A Hf atom (bonded to 4 Cl, and to O of the surface) of intact adsorbed HfCl4 on bare bixbyite In2O3(111) (coverage 0.56 per nm²) was studied in r²SCAN+rVV10 (remark: partly dissociated, with a bond stretched by over 18%; at best metastable, as a reacted form is lower), where its shortest Hf-Cl bond distance equals 2.32 Å, its largest bonded Hf–Cl distance equals 2.88 Å, its d(Hf–O_surf) equals 1.96 Å and its height above the topmost non-hydrogen atom of the adsorbate-free surface equals 2.1 Å.